Relaxed structures from a DFT study of interstitial Cu at the Al core of the 30° Shockley partial in AlAs (F-43m)

They can include metastable forms and reference structures, such as a clean host or a free molecule. Learned potentials proposed many of the starting structures, and made any amorphous part.

The defect in the perfect supercell (Al288As288Cu, net moment 1 μB), relaxed in r2SCAN:
577
Lattice="20.8685 -19.675 0 20.8685 19.675 0 0 0 16.0646" pbc="T T T"
As 20.874 -17.2 0.001
Al 23.194 -16.389 0.001
As 16.231 -13.931 0
As 23.19 -13.931 0.001
Al 18.55 -13.114 0.001
Al 25.508 -13.114 0.001
As 11.595 -10.657 0
As 18.55 -10.655 0
As 25.506 -10.656 0.001
Al 13.913 -9.836 0
Al 20.869 -9.836 0.001
Al 27.824 -9.837 0.001
As 13.913 -7.377 0
As 20.868 -7.377 0.001
As 27.821 -7.378 0.001
Al 9.277 -6.559 0
Al 16.232 -6.557 0.001
Al 23.187 -6.558 0.001
Al 30.138 -6.558 0.001
As 9.278 -4.099 0.001
As 16.232 -4.098 0.001
As 23.188 -4.099 0.001
As 30.146 -4.099 0.002
As 37.08 -4.084 0.006
Al 4.645 -3.281 0.005
Al 11.596 -3.279 0.001
Al 18.551 -3.279 0.001
Al 25.507 -3.28 0.001
Al 32.465 -3.279 0.003
As 4.641 -0.821 0.002
As 11.595 -0.82 0.001
As 18.551 -0.82 0.001
As 25.508 -0.821 0.001
As 32.464 -0.82 0.001
Al 0.018 0.02 0.003
Al 6.959 -0.002 0.001
Al 13.914 -0.001 0.001
Al 20.87 -0.001 0.001
Al 27.826 0 0.001
Al 34.782 -0.002 0.003
As 6.956 2.458 0.001
As 13.914 2.458 0.001
As 20.871 2.457 0.001
As 27.826 2.459 0
As 34.782 2.458 0.002
Al 9.274 3.276 0.001
Al 16.233 3.277 0.001
Al 23.189 3.277 0
Al 30.144 3.279 0
Al 37.098 3.285 0.001
As 9.271 5.734 0.001
As 16.233 5.736 0.002
As 23.189 5.736 -0.001
As 30.145 5.738 -0.001
Al 11.59 6.55 0.001
Al 18.554 6.552 0.005
Al 25.507 6.557 -0.001
Al 32.463 6.559 0
As 11.582 9.008 0.001
As 18.563 9.012 0.021
Al 13.9 9.814 0.003
Al 20.895 9.81 0.001
Al 27.827 9.837 -0.002
As 27.828 12.297 -0.001
Al 23.222 13.102 0.001
As 23.197 15.566 0.021
Al 16.147 13.051 0.058
Al 18.584 16.498 0.058
Al 19.628 13.174 1.861
Al 19.711 -16.39 2.011
As 19.71 -13.931 2.01
As 26.666 -13.935 2.009
Al 15.071 -13.113 2.009
Al 22.029 -13.114 2.01
As 15.072 -10.655 2.008
As 22.028 -10.655 2.009
As 28.981 -10.658 2.01
Al 10.435 -9.837 2.008
Al 17.391 -9.836 2.009
Al 24.347 -9.837 2.009
As 10.436 -7.378 2.008
As 17.391 -7.377 2.009
As 24.345 -7.378 2.009
As 31.288 -7.381 2.013
Al 12.754 -6.558 2.008
Al 19.709 -6.558 2.009
Al 26.663 -6.558 2.01
Al 33.6 -6.559 2.024
As 5.803 -4.1 2.012
As 12.755 -4.098 2.009
As 19.71 -4.099 2.009
As 26.666 -4.099 2.009
As 33.625 -4.101 2.012
Al 8.12 -3.279 2.01
Al 15.073 -3.279 2.009
Al 22.029 -3.28 2.009
Al 28.984 -3.279 2.009
Al 35.942 -3.28 2.045
As 1.168 -0.806 2.01
As 8.117 -0.82 2.01
As 15.073 -0.82 2.009
As 22.029 -0.821 2.009
As 28.985 -0.82 2.009
As 35.944 -0.821 2.012
Al 3.486 0.008 2.009
Al 10.435 -0.001 2.009
Al 17.392 -0.001 2.009
Al 24.348 -0.001 2.008
Al 31.304 0 2.01
Al 38.253 0.021 2.024
As 3.482 2.465 2.01
As 10.434 2.457 2.009
As 17.392 2.458 2.01
As 24.348 2.458 2.008
As 31.304 2.459 2.008
As 38.257 2.475 2.013
Al 5.8 3.281 2.01
Al 12.752 3.275 2.01
Al 19.711 3.275 2.01
Al 26.666 3.279 2.008
Al 33.622 3.28 2.009
As 12.749 5.732 2.01
As 19.712 5.733 2.012
As 26.667 5.738 2.007
As 33.622 5.739 2.008
Al 15.068 6.549 2.01
Al 8.116 6.557 2.01
Al 22.032 6.551 2.012
Al 28.985 6.558 2.007
As 15.062 9.006 2.01
As 22.036 9.007 2.017
As 28.986 9.017 2.007
Al 10.43 9.834 2.012
Al 17.383 9.81 2.032
Al 24.35 9.835 2.007
As 17.348 12.259 2.043
As 24.359 12.293 2.016
Al 26.673 13.116 2.012
As 19.731 15.629 2.042
Al 22.052 16.413 2.032
As 20.823 12.33 3.925
As 20.87 -17.212 4.019
Al 23.189 -16.393 4.018
As 16.23 -13.93 4.018
As 23.187 -13.935 4.018
Al 18.55 -13.113 4.018
Al 25.506 -13.116 4.018
As 11.595 -10.657 4.015
As 18.55 -10.655 4.017
As 25.505 -10.657 4.018
Al 13.913 -9.835 4.016
Al 20.869 -9.836 4.017
Al 27.823 -9.838 4.019
As 13.914 -7.377 4.016
As 20.868 -7.377 4.017
As 27.819 -7.379 4.019
Al 9.279 -6.558 4.017
Al 16.232 -6.558 4.016
Al 23.186 -6.558 4.017
Al 30.136 -6.559 4.022
As 9.278 -4.099 4.018
As 16.233 -4.098 4.017
As 23.188 -4.099 4.017
As 30.143 -4.099 4.018
As 37.113 -4.108 4.034
Al 4.646 -3.281 4.021
Al 11.596 -3.279 4.017
Al 18.551 -3.279 4.017
Al 25.507 -3.28 4.017
Al 32.462 -3.28 4.02
As 4.64 -0.82 4.018
As 11.595 -0.82 4.017
As 18.551 -0.82 4.017
As 25.507 -0.821 4.016
As 32.464 -0.82 4.017
As 39.416 -0.805 4.023
Al 0.002 0.004 4.019
Al 6.958 0 4.018
Al 13.914 -0.001 4.017
Al 20.87 -0.002 4.017
Al 27.826 -0.001 4.016
Al 34.782 0.002 4.02
As 6.958 2.459 4.018
As 13.914 2.458 4.018
As 20.871 2.457 4.018
As 27.826 2.458 4.016
As 34.781 2.461 4.017
Al 9.276 3.278 4.018
Al 16.233 3.278 4.018
Al 23.19 3.276 4.017
Al 30.144 3.279 4.016
Al 37.097 3.288 4.021
As 9.274 5.737 4.018
As 16.233 5.737 4.018
As 23.192 5.733 4.017
As 30.145 5.738 4.015
Al 11.593 6.556 4.018
Al 18.555 6.552 4.021
Al 25.509 6.557 4.016
Al 32.463 6.559 4.016
As 11.591 9.016 4.019
As 18.558 9.007 4.028
As 25.509 9.016 4.016
Al 13.91 9.834 4.02
Al 27.827 9.836 4.016
Al 20.864 9.868 4.002
As 13.899 12.294 4.023
As 27.831 12.295 4.017
Al 16.218 13.102 4.046
Al 23.157 13.111 4.002
As 23.2 15.572 4.028
Al 18.559 16.414 4.045
Al 19.71 -16.393 6.027
As 19.709 -13.934 6.026
As 26.665 -13.937 6.026
Al 15.071 -13.112 6.026
Al 22.028 -13.115 6.026
As 15.072 -10.654 6.025
As 22.027 -10.657 6.026
As 28.983 -10.658 6.026
Al 10.436 -9.837 6.023
Al 17.391 -9.836 6.025
Al 24.346 -9.837 6.026
As 10.439 -7.378 6.024
As 17.391 -7.377 6.025
As 24.344 -7.378 6.026
As 31.296 -7.379 6.028
Al 12.756 -6.557 6.024
Al 19.709 -6.558 6.025
Al 26.661 -6.559 6.027
Al 33.612 -6.558 6.03
As 5.803 -4.1 6.028
As 12.756 -4.098 6.025
As 19.71 -4.099 6.025
As 26.665 -4.1 6.025
As 33.622 -4.099 6.027
Al 8.12 -3.28 6.027
Al 15.074 -3.279 6.025
Al 22.029 -3.28 6.025
Al 28.984 -3.279 6.026
Al 35.941 -3.279 6.032
As 1.161 -0.819 6.026
As 8.118 -0.82 6.026
As 15.074 -0.82 6.026
As 22.029 -0.821 6.025
As 28.985 -0.82 6.025
As 35.941 -0.819 6.027
Al 3.48 0 6.025
Al 10.436 0 6.026
Al 17.392 0 6.025
Al 24.348 -0.002 6.025
Al 31.303 0 6.025
Al 38.256 0.009 6.03
As 3.479 2.46 6.026
As 10.436 2.459 6.026
As 17.392 2.459 6.026
As 24.349 2.456 6.024
As 31.303 2.459 6.024
As 38.258 2.467 6.028
Al 5.798 3.279 6.026
Al 12.754 3.278 6.026
Al 19.712 3.276 6.027
Al 26.667 3.278 6.024
Al 33.621 3.28 6.026
As 12.754 5.738 6.026
As 19.712 5.734 6.029
As 26.668 5.736 6.023
As 33.622 5.739 6.024
Al 8.115 6.557 6.026
Al 15.073 6.557 6.026
Al 22.027 6.565 6.017
Al 28.986 6.558 6.023
As 15.072 9.017 6.027
As 22.024 9.027 6.008
As 28.987 9.016 6.023
Al 10.432 9.836 6.027
Al 17.392 9.835 6.028
Al 24.344 9.84 6.02
As 17.396 12.293 6.037
As 24.337 12.299 6.008
Al 19.717 13.111 5.981
Al 26.659 13.116 6.017
As 19.715 15.572 6.037
Al 22.031 16.396 6.028
As 20.869 -17.215 8.034
Al 23.188 -16.396 8.034
As 16.23 -13.932 8.034
As 23.187 -13.937 8.034
Al 18.549 -13.115 8.034
Al 25.506 -13.117 8.034
As 11.595 -10.656 8.032
As 18.549 -10.656 8.033
As 25.505 -10.658 8.034
Al 13.913 -9.834 8.032
Al 20.868 -9.837 8.033
Al 27.824 -9.838 8.034
As 13.914 -7.376 8.032
As 20.867 -7.378 8.033
As 27.821 -7.379 8.034
Al 9.277 -6.559 8.029
Al 16.233 -6.557 8.033
Al 23.185 -6.559 8.033
Al 30.138 -6.559 8.035
As 9.279 -4.099 8.034
As 16.233 -4.098 8.033
As 23.187 -4.1 8.033
As 30.143 -4.099 8.034
As 37.1 -4.099 8.039
Al 4.64 -3.28 8.034
Al 11.597 -3.279 8.033
Al 18.551 -3.279 8.033
Al 25.506 -3.28 8.033
Al 32.462 -3.278 8.034
As 4.639 -0.82 8.034
As 11.595 -0.819 8.033
As 18.552 -0.82 8.033
As 25.507 -0.822 8.033
As 32.461 -0.819 8.034
As 39.418 -0.819 8.033
Al 0 0 8.034
Al 6.958 0 8.033
Al 13.914 0 8.033
Al 20.871 -0.002 8.034
Al 27.825 0 8.033
Al 34.78 0 8.034
As 6.957 2.459 8.034
As 13.914 2.459 8.034
As 20.871 2.457 8.034
As 27.826 2.458 8.032
As 34.781 2.46 8.034
Al 9.276 3.279 8.034
Al 16.233 3.279 8.034
Al 23.189 3.278 8.029
Al 30.144 3.279 8.032
Al 37.098 3.285 8.034
As 9.276 5.738 8.034
As 16.233 5.738 8.034
As 23.189 5.738 8.024
As 30.145 5.738 8.031
Al 11.595 6.558 8.034
Al 18.552 6.557 8.034
Al 25.508 6.558 8.029
Al 32.463 6.56 8.032
As 11.594 9.017 8.034
As 18.552 9.016 8.037
As 25.508 9.017 8.025
Al 13.913 9.837 8.034
Al 20.872 9.837 8.022
Al 27.826 9.837 8.029
As 13.912 12.297 8.034
As 20.87 12.296 7.999
As 27.826 12.296 8.024
Al 16.232 13.117 8.035
Al 23.189 13.115 8.022
As 23.19 15.575 8.037
Al 18.55 16.395 8.035
Al 19.71 -16.395 10.042
As 19.709 -13.936 10.042
As 26.666 -13.937 10.041
Al 15.07 -13.111 10.04
Al 22.028 -13.117 10.041
As 15.072 -10.653 10.04
As 22.027 -10.657 10.041
As 28.984 -10.658 10.042
Al 10.435 -9.837 10.039
Al 17.39 -9.835 10.041
Al 24.345 -9.838 10.041
As 10.437 -7.378 10.037
As 17.391 -7.377 10.041
As 24.343 -7.379 10.041
As 31.299 -7.379 10.041
Al 12.754 -6.557 10.04
Al 19.709 -6.558 10.041
Al 26.661 -6.559 10.041
Al 33.617 -6.558 10.039
As 5.801 -4.099 10.041
As 12.755 -4.098 10.041
As 19.71 -4.099 10.041
As 26.664 -4.1 10.041
As 33.621 -4.099 10.042
Al 8.119 -3.279 10.041
Al 15.074 -3.279 10.041
Al 22.029 -3.28 10.041
Al 28.982 -3.279 10.04
Al 35.939 -3.278 10.043
As 1.161 -0.82 10.042
As 8.117 -0.82 10.041
As 15.074 -0.82 10.041
As 22.03 -0.821 10.041
As 28.984 -0.82 10.041
As 35.94 -0.819 10.042
Al 3.48 -0.001 10.042
Al 10.436 0 10.041
Al 17.392 0 10.041
Al 24.348 -0.001 10.04
Al 31.302 0.001 10.041
Al 38.257 0.005 10.039
As 3.479 2.459 10.042
As 10.436 2.459 10.041
As 17.392 2.459 10.041
As 24.349 2.458 10.038
As 31.303 2.46 10.04
As 38.258 2.463 10.041
Al 5.798 3.279 10.041
Al 12.755 3.279 10.041
Al 19.711 3.277 10.041
Al 26.667 3.279 10.04
Al 33.62 3.282 10.04
As 12.754 5.738 10.042
As 19.712 5.736 10.041
As 26.667 5.738 10.037
As 33.621 5.74 10.04
Al 8.116 6.558 10.042
Al 15.073 6.557 10.042
Al 22.032 6.551 10.034
Al 28.985 6.558 10.039
As 15.073 9.017 10.043
As 22.035 9.009 10.025
As 28.986 9.017 10.037
Al 10.435 9.837 10.042
Al 17.392 9.836 10.045
Al 24.352 9.834 10.034
As 17.392 12.296 10.039
As 24.358 12.294 10.025
Al 19.707 13.119 10
Al 26.674 13.116 10.034
As 19.711 15.576 10.039
Al 22.031 16.396 10.045
Al 23.188 -16.396 12.05
As 16.23 -13.93 12.047
As 23.187 -13.937 12.049
Al 18.55 -13.114 12.048
Al 25.506 -13.117 12.049
As 11.594 -10.657 12.048
As 18.55 -10.655 12.049
As 25.505 -10.658 12.049
Al 13.912 -9.835 12.048
Al 20.869 -9.836 12.049
Al 27.823 -9.839 12.049
As 13.913 -7.376 12.048
As 20.868 -7.377 12.049
As 27.819 -7.379 12.048
Al 9.28 -6.558 12.046
Al 16.231 -6.557 12.049
Al 23.186 -6.558 12.049
Al 30.135 -6.559 12.046
As 9.278 -4.099 12.049
As 16.233 -4.098 12.049
As 23.188 -4.099 12.05
As 30.14 -4.099 12.048
Al 11.596 -3.279 12.049
Al 18.551 -3.279 12.049
Al 25.507 -3.279 12.049
Al 32.458 -3.279 12.046
As 11.596 -0.819 12.049
As 18.551 -0.82 12.049
As 25.507 -0.82 12.049
As 32.462 -0.819 12.048
As 39.417 -0.815 12.046
Al 6.958 0 12.049
Al 13.914 0 12.049
Al 20.87 -0.001 12.049
Al 27.825 0 12.049
Al 34.779 0.005 12.046
As 6.958 2.459 12.049
As 13.914 2.459 12.049
As 20.87 2.458 12.049
As 27.826 2.459 12.048
As 34.78 2.463 12.048
Al 9.276 3.279 12.049
Al 16.233 3.278 12.05
Al 23.19 3.275 12.046
Al 30.144 3.279 12.049
Al 37.097 3.288 12.045
As 9.276 5.738 12.05
As 23.192 5.733 12.043
As 30.144 5.739 12.048
Al 11.595 6.557 12.05
Al 25.509 6.556 12.046
Al 32.462 6.559 12.048
As 25.51 9.016 12.044
Al 20.879 9.814 12.034
Al 27.828 9.836 12.046
As 13.908 12.297 12.046
As 20.9 12.275 11.979
As 27.832 12.296 12.043
Al 16.224 13.116 12.038
Al 23.213 13.115 12.034
Al 18.549 16.403 12.037
As 20.869 -17.217 12.05
As 37.102 -4.1 12.054
Al 4.643 -3.281 12.05
As 4.639 -0.821 12.05
Al 0.002 -0.003 12.05
As 16.233 5.738 12.05
Al 18.554 6.554 12.05
As 11.596 9.017 12.051
As 18.554 9.016 12.053
Al 13.916 9.837 12.051
As 23.191 15.574 12.053
Al 33.599 -6.555 14.039
Al 38.249 0.021 14.039
As 22.035 9.006 14.045
As 17.383 12.277 14.042
As 24.361 12.294 14.045
Al 19.803 13.051 14.005
As 19.726 15.591 14.042
Al 19.711 -16.39 14.056
As 19.71 -13.932 14.056
As 26.665 -13.937 14.057
Al 15.071 -13.113 14.056
Al 22.029 -13.114 14.057
As 15.072 -10.655 14.056
As 22.028 -10.656 14.057
As 28.981 -10.659 14.057
Al 10.435 -9.837 14.056
Al 17.39 -9.836 14.057
Al 24.346 -9.837 14.057
As 10.437 -7.378 14.056
As 17.391 -7.377 14.057
As 24.345 -7.378 14.057
As 31.288 -7.381 14.053
Al 12.754 -6.557 14.057
Al 19.709 -6.558 14.057
Al 26.663 -6.558 14.057
As 5.801 -4.099 14.059
As 12.755 -4.098 14.057
As 19.71 -4.099 14.057
As 26.666 -4.099 14.058
As 33.616 -4.099 14.054
Al 8.119 -3.279 14.058
Al 15.073 -3.279 14.057
Al 22.029 -3.28 14.057
Al 28.985 -3.279 14.058
Al 35.929 -3.271 14.05
As 1.162 -0.822 14.061
As 8.118 -0.82 14.057
As 15.073 -0.82 14.057
As 22.029 -0.821 14.057
As 28.985 -0.82 14.057
As 35.939 -0.814 14.054
Al 3.482 0.001 14.06
Al 10.436 0 14.057
Al 17.392 -0.001 14.057
Al 24.348 -0.001 14.057
Al 31.303 0 14.057
As 3.479 2.46 14.058
As 10.436 2.459 14.058
As 17.392 2.458 14.057
As 24.348 2.458 14.056
As 31.304 2.459 14.057
As 38.257 2.475 14.053
Al 5.798 3.279 14.057
Al 12.755 3.278 14.057
Al 19.711 3.276 14.058
Al 26.666 3.279 14.056
Al 33.622 3.28 14.058
As 12.754 5.737 14.058
As 19.711 5.735 14.059
As 26.667 5.738 14.055
As 33.622 5.739 14.057
Al 22.032 6.549 14.051
Al 8.115 6.557 14.057
Al 15.073 6.555 14.06
Al 28.985 6.558 14.056
As 15.075 9.016 14.061
As 28.986 9.017 14.055
Al 10.43 9.834 14.056
Al 17.403 9.808 14.077
Al 24.352 9.834 14.053
Al 26.676 13.116 14.05
Al 22.06 16.394 14.077
Cu 18.224 14.167 15.496
As 20.921 12.26 16.039
As 39.416 -0.748 16.06
As 25.508 9.016 16.062
As 13.844 12.275 16.061
